DFT results

r2SCAN + a Boltzmann size-effect model predicts that Al6Re (Cmcm) ((111) top surface, current along [1-10], single crystal with fully diffuse surfaces) (remark: not checked against measurements; its bulk resistivity comes from a calculation that missed its lab check) has a ρ(295 K) of a square wire, w = h = 5 nm of 157 μΩ-cm, a ρ(295 K) of a square wire, w = h = 10 nm of 109 μΩ-cm and a ρ(295 K) of a square wire, w = h = 20 nm of 86.1 μΩ-cm. PBEsol + a Boltzmann size-effect model predicts that S-phase MgCuAl$_2$ (orientation-averaged, single crystal, diffuse surface scattering (p = 0)) (remark: not checked against measurements; its bulk resistivity comes from a calculation that missed its lab check) has a ρ(295 K) of a square wire, w = h = 5 nm of 31.2 μΩ-cm, a ρ(295 K) of a square wire, w = h = 10 nm of 18.7 μΩ-cm, a ρ(295 K) of a square wire, w = h = 20 nm of 12.2 μΩ-cm and a ρ(295 K) of a square wire, w = h = 50 nm of 8.35 μΩ-cm. r2SCAN + a Boltzmann size-effect model predicts that Cu$_2$CaSi$_2$ (I4/mmm) ((100) single crystal, transport along [010], fully diffuse surface scattering (p = 0)) (remark: not checked against measurements; its bulk resistivity comes from a calculation that missed its lab check) has a ρ(295 K) of a square wire, w = h = 5 nm of 39.8 μΩ-cm, a ρ(295 K) of a square wire, w = h = 10 nm of 24.3 μΩ-cm and a ρ(295 K) of a square wire, w = h = 20 nm of 16.5 μΩ-cm. r2SCAN + a Boltzmann size-effect model gives ZnPd$_5$P (P4/mmm) (orientation-averaged, single crystal, diffuse surface scattering (p = 0)) (remark: not checked against measurements; its bulk resistivity comes from a calculation that missed its lab check) a ρ(295 K) of a square wire, w = h = 5 nm of 44.4 μΩ-cm, a ρ(295 K) of a square wire, w = h = 10 nm of 28.1 μΩ-cm, a ρ(295 K) of a square wire, w = h = 20 nm of 19.8 μΩ-cm and a ρ(295 K) of a square wire, w = h = 50 nm of 15.0 μΩ-cm. r2SCAN + a Boltzmann size-effect model predicts that Al2Ti (Cmmm) ((001) top surface, current along [100], single crystal with fully diffuse surfaces, with the a axis shorter than b) (remark: not checked against measurements; its bulk resistivity comes from a calculation that missed its lab check) has a ρ(295 K) of a square wire, w = h = 5 nm of 40.6 μΩ-cm, a ρ(295 K) of a square wire, w = h = 10 nm of 26.0 μΩ-cm and a ρ(295 K) of a square wire, w = h = 20 nm of 18.6 μΩ-cm. r2SCAN + a Boltzmann size-effect model gives tetragonal YC2 (I4/mmm) ((110) top surface, current in that plane and perpendicular to [1-11], single crystal with fully diffuse surfaces) (remark: not checked against measurements; its bulk resistivity comes from a calculation that missed its lab check) a ρ(295 K) of a square wire, w = h = 5 nm of 34.2 μΩ-cm, a ρ(295 K) of a square wire, w = h = 10 nm of 24.1 μΩ-cm and a ρ(295 K) of a square wire, w = h = 20 nm of 19.0 μΩ-cm. r2SCAN + a Boltzmann size-effect model gives half-Heusler PdMgSb (F$\bar{4}$3m) ((110) single crystal, transport along [1$\bar{1}$0], fully diffuse surface scattering (p = 0)) (remark: not checked against measurements; its bulk resistivity comes from a calculation that missed its lab check) a ρ(295 K) of a square wire, w = h = 5 nm of 34.7 μΩ-cm, a ρ(295 K) of a square wire, w = h = 10 nm of 22.0 μΩ-cm and a ρ(295 K) of a square wire, w = h = 20 nm of 15.7 μΩ-cm. r2SCAN + a Boltzmann size-effect model gives InPd$_3$ (Pm$\bar{3}$m) ((001) single crystal, transport along [100], fully diffuse surface scattering (p = 0)) (remark: not checked against measurements; its bulk resistivity comes from a calculation that missed its lab check) a ρ(295 K) of a square wire, w = h = 5 nm of 32.2 μΩ-cm, a ρ(295 K) of a square wire, w = h = 10 nm of 21.4 μΩ-cm and a ρ(295 K) of a square wire, w = h = 20 nm of 15.7 μΩ-cm. r2SCAN + a Boltzmann size-effect model gives CoW$_2$B$_2$ (Immm) ((001)-oriented single crystal, current in the (001) plane at 90° to [100], completely diffuse boundary scattering at the surfaces) (remark: not checked against measurements; its bulk resistivity comes from a calculation that missed its lab check) a ρ(295 K) of a square wire, w = h = 5 nm of 27.1 μΩ-cm, a ρ(295 K) of a square wire, w = h = 10 nm of 20.0 μΩ-cm and a ρ(295 K) of a square wire, w = h = 20 nm of 16.5 μΩ-cm. RPBE + a Boltzmann size-effect model gives Zr2Si (I4/mcm) (averaged over orientations, single crystal with fully diffuse surfaces) (remark: not checked against measurements; its bulk resistivity comes from a calculation that missed its lab check) a ρ(295 K) of a square wire, w = h = 5 nm of 72.4 μΩ-cm, a ρ(295 K) of a square wire, w = h = 10 nm of 49.2 μΩ-cm, a ρ(295 K) of a square wire, w = h = 20 nm of 37.5 μΩ-cm and a ρ(295 K) of a square wire, w = h = 50 nm of 30.8 μΩ-cm. RPBE + a Boltzmann size-effect model predicts that Co$_2$CaSi$_2$ (I4/mmm) (orientation-averaged, single crystal, diffuse surface scattering (p = 0)) (remark: not checked against measurements; its bulk resistivity comes from a calculation that missed its lab check) has a ρ(295 K) of a square wire, w = h = 5 nm of 44.8 μΩ-cm, a ρ(295 K) of a square wire, w = h = 10 nm of 28.9 μΩ-cm, a ρ(295 K) of a square wire, w = h = 20 nm of 20.8 μΩ-cm and a ρ(295 K) of a square wire, w = h = 50 nm of 16.0 μΩ-cm. r2SCAN + SOC + a Boltzmann size-effect model predicts that PtLa (Cmcm) (orientation-averaged, single crystal, diffuse surface scattering (p = 0)) (remark: not checked against measurements; its bulk resistivity comes from a calculation that missed its lab check) has a ρ(295 K) of a square wire, w = h = 5 nm of 52.3 μΩ-cm, a ρ(295 K) of a square wire, w = h = 10 nm of 37.4 μΩ-cm, a ρ(295 K) of a square wire, w = h = 20 nm of 30.1 μΩ-cm and a ρ(295 K) of a square wire, w = h = 50 nm of 26.0 μΩ-cm.